Calculated properties

r2SCAN+rVV10 gives a neutral Sc vacancy (Vac_Sc) in cubic ScVF6 (Fm-3m, no. 225) (calculated in a cell of 32 atoms) a net spin moment of the cell of 5 μB and a largest spin moment on one atom of 1.649 μB.